Formula  Space group  Case  Method  Remark  Result
diamond cubic Si  Fd-3m  Sb on Si's site next to interstitial O, charge +1, atom: Sb with 4 Si at 2.54 to 2.56 Å and 1 O at 3.26 Å, part of the defect  HSE06 ΔSCF on r²SCAN geometries  such values missed their lab check, which had only other elements; one k-point can split like atoms by about 0.3 eV  core-level Sb 3d binding-energy shift (relative to Sb on Si's site at charge +1) -0.10 eV
rutile stannic oxide  -  antimony–vacancy defect pair (Sb_Sn–V_Sn), charge -3, atom: Sb with 6 O at 1.89 to 2.07 Å, part of the defect  r²SCAN ΔSCF  such values missed their lab check, which had only other elements  core-level Sb 3d binding-energy shift (relative to Sb on Sn's site at charge +1) -1.91 eV; initial-state part of the Sb 3d shift (relative to Sb on Sn's site at charge +1) -1.94 eV; final-state (screening) part of the Sb 3d shift (relative to Sb on Sn's site at charge +1) 0.03 eV
β-trisilicon tetranitride  -  antimony replacing nitrogen (Sb_N), charge 0, on the N site with 3 Si at 1.73 to 1.74 Å, atom: Sb with 4 Si at 2.34 to 2.91 Å and 4 N at 2.83 to 2.88 Å, part of the defect  r²SCAN ΔSCF  such values missed their lab check, which had only other elements  core-level Sb 3d binding-energy shift (relative to Sb on Si's site at charge +1) -4.39 eV; initial-state part of the Sb 3d shift (relative to Sb on Si's site at charge +1) -4.05 eV; final-state (screening) part of the Sb 3d shift (relative to Sb on Si's site at charge +1) -0.34 eV